crystal	symmetry	method	result
BaFe2HoO5	Pmma	r²SCAN+U	5p orbital population per Ba atom (occupied states) 5.9; normalized first moment of the occupied Ba 5p projected density of states about the VBM -12.67 eV; 5d orbital population per Ho atom (occupied states) 1.2; normalized first moment of the occupied Ho 5d projected density of states about the VBM -4.40 eV; 3d orbital population per Fe atom (occupied states) 6.0; normalized first moment of the occupied Fe 3d projected density of states about the VBM -4.85 eV
ScSe3Y2	Immm	r²SCAN	4d orbital population per Y atom (occupied states) 2.2; 3d orbital population per Sc atom (occupied states) 1.9; occupied Sc 3d band centre relative to EF -3.02 eV; 4p orbital population per Se atom (occupied states) 4.6; occupied Se 4p band centre relative to EF -5.30 eV
O6RbTe2Y	Pnma	r²SCAN	5p orbital population per Te atom (occupied states) 2.0; normalized first moment of the occupied Te 5p projected density of states about the VBM -4.03 eV; 2p orbital population per O atom (occupied states) 5.0; normalized first moment of the occupied O 2p projected density of states about the VBM -2.26 eV
ordered AgTe0.5Se0.5	P1	r²SCAN+rVV10	4d orbital population per Ag atom (occupied states) 9.8; occupied Ag 4d band centre relative to EF -4.12 eV; 5s orbital population per Te atom (occupied states) 1.9; occupied Te 5s band centre relative to EF -11.44 eV; 5p orbital population per Te atom (occupied states) 4.3; occupied Te 5p band centre relative to EF -2.96 eV
HMg2Sb	P21/m	r²SCAN	5s orbital population per Sb atom (occupied states) 1.8; normalized first moment of the occupied Sb 5s projected density of states about the VBM -8.78 eV; 5p orbital population per Sb atom (occupied states) 5.0; normalized first moment of the occupied Sb 5p projected density of states about the VBM -1.70 eV; 1s orbital population per H atom (occupied states) 1.7; normalized first moment of the occupied H 1s projected density of states about the VBM -4.00 eV
NaAlB14	Imma	r²SCAN	3p orbital population per Al atom (occupied states) 1.3; normalized first moment of the occupied Al 3p projected density of states about the VBM -7.91 eV; 2p orbital population per B atom (occupied states) 2.4; normalized first moment of the occupied B 2p projected density of states about the VBM -4.66 eV
C3H7O8Yb	P-1	r²SCAN+rVV10	2p orbital population per C atom (occupied states) 1.9; normalized first moment of the occupied C 2p projected density of states about the VBM -5.78 eV; 2p orbital population per O atom (occupied states) 4.8; normalized first moment of the occupied O 2p projected density of states about the VBM -3.14 eV
Cd2GaO4Rb	I-42m	r²SCAN	4p orbital population per Ga atom (occupied states) 0.8; normalized first moment of the occupied Ga 4p projected density of states about the VBM -2.73 eV; 2p orbital population per O atom (occupied states) 5.2; normalized first moment of the occupied O 2p projected density of states about the VBM -1.59 eV